DFT results

- decomposition of surface-bound CH3C(CH3)NH to surface-bound CH3C(CH3)N and hydrogen adatom on Mo(110): harmonic transition-state theory on optB88-vdW//rev-vdW-DF2 (remark: the same calculation in rev-vdW-DF2 missed its lab check on barriers) log10(k_1/s⁻¹), forward step, T = 200 °C 8.6, log10(k_1/s⁻¹), forward step, T = 300 °C 9.5, log10(k_1/s⁻¹), forward step, T = 400 °C 10.2, log10 of the site-normalized backward rate constant in s⁻¹ at unit coverages, 300 °C -0.9, log₁₀ of the surface reaction probability per collision from the gas phase at 300 °C 0.0
- the reaction cymene* + O* → cyclo[C(CH(CH2)(CH3))CHCHC(CH3)CHCH]* + OH* on Ru(10-15), cymene: p-cymene: harmonic transition-state theory on RPBE//rev-vdW-DF2 log10 of the forward reaction rate per site in s⁻¹ at unit coverages and 200 °C -4.6, log10 of the forward reaction rate per site in s⁻¹ at unit coverages and 300 °C -1.6, log10 of the forward reaction rate per site in s⁻¹ at unit coverages and 400 °C 0.6, log10 of the site-normalized backward rate constant in s⁻¹ at unit coverages, 300 °C -2.8